crystal	case	theory	result
entrance-channel complex of gas-phase protonolysis, WO2Cl2 + HN(CH3)2 → WO2(N(CH3)2)Cl + HCl	multiplicity = 1	ωB97X-D3(BJ)	W–Cl separation for the bond that undergoes scission in the reaction 2.36 Å; W–Cl Mayer BO (bond cleaved in the reaction) 0.90; H–N separation for the bond that undergoes scission in the reaction 1.02 Å; H–N Mayer BO (bond cleaved in the reaction) 0.94; W-N internuclear distance for the bond formed in going from reactants to products 2.27 Å; bond order (Mayer) of the W–N bond formed on going from reactants to products 0.47
the transition state of the gas-phase ligand exchange WO2(C2H5)Cl + Zn(C2H5)2 → WO2(C2H5)2 + Zn(C2H5)Cl	singlet path	ωB97X-D3(BJ)	d(W–Cl) of the breaking bond 2.40 Å; order of the breaking tungsten-chlorine bond from Mayer analysis 0.90; d(Zn–C) of the breaking bond 2.84 Å; order of the breaking zinc-carbon bond from Mayer analysis 0.08; length of the forming W–C bond 2.19 Å; Mayer bond order of the forming W-C bond 0.94
gas-phase reaction of Cp2WH2 with SiCl4 to give Cp2W(H)Cl and SiHCl3	-	ωB97X-D3(BJ)	distance between the newly bonded W and Cl atoms in the first product 2.45 Å; W–Cl Mayer bond order in the first product (new bond) 0.83; first product's Hirshfeld charge on tungsten 0.27 e; length of the new silicon–hydrogen bond in the second reaction product 1.47 Å; Mayer bond order of the new Si-H bond in the second product 0.94; Si Hirshfeld charge (product 2) 0.35 e
vapor-phase SiHCl insertion into a bond of WCl5 producing W(SiHCl2)Cl4	-	ωB97X-D3(BJ)	first reactant's reacting W–Cl bond length 2.30 Å; Mayer bond index for the W-Cl bond that reacts in the first reactant 1.10; Hirshfeld stockholder charge of the first reactant's tungsten atom 0.51 e